First-principles data

## La2NiRhZn4 [Amm2]
DFT (r2SCAN) results
reflectivity (450 nm): 55 %
reflectivity (550 nm): 53 %
reflectivity (633 nm): 51 %
reflectivity (650 nm): 51 %